DFT results

With r²SCAN+rVV10, we obtain for Gd2AsIBr (P3m1) an absolute local spin moment on Gd including SOC of 7.02 Bohr magnetons.

Calculations on CoReO4 (Cmmm) with r²SCAN+U yield an absolute local spin moment on Co including SOC of 2.54 Bohr magnetons and an absolute local spin moment on Re including SOC of 0.44 Bohr magnetons.

Calculations on Y$_{6}$OsO$_{12}$ (yttrium osmium oxide) (R-3) with DFT (r2SCAN) yield an absolute local spin moment on Os including SOC of 0.86 Bohr magnetons.

Calculations on Li$_{3}$MnU$_{3}$S$_{8}$ (lithium manganese uranium sulfide) (R-3m) with DFT (r2SCAN) yield an absolute local spin moment on Mn including SOC of 4.37 Bohr magnetons, an absolute local spin moment on U including SOC of 2.02 Bohr magnetons and a total spin magnetic moment with spin-orbit coupling of 11.66 μB per formula unit.

With DFT (r2SCAN), we obtain for VPt9Al2 (P4/mmm) an absolute local spin moment on V including SOC of 1.30 Bohr magnetons and a total spin magnetic moment with spin-orbit coupling of 0.81 μB per formula unit.

With DFT (r2SCAN), we obtain for PuRhHg (Cmcm) an absolute local spin moment on Pu including SOC of 4.39 Bohr magnetons and an absolute local spin moment on Rh including SOC of 0.18 Bohr magnetons.

Calculations on K4ZnPu3O12 (Im-3m) with DFT (r2SCAN) yield an absolute local spin moment on Pu including SOC of 1.84 Bohr magnetons and a total spin magnetic moment with spin-orbit coupling of 5.65 μB per formula unit.

Calculations on InGaUBr6 (P-31c) with r²SCAN+U yield an absolute local spin moment on U including SOC of 1.86 Bohr magnetons and a total spin magnetic moment with spin-orbit coupling of 1.90 μB per formula unit.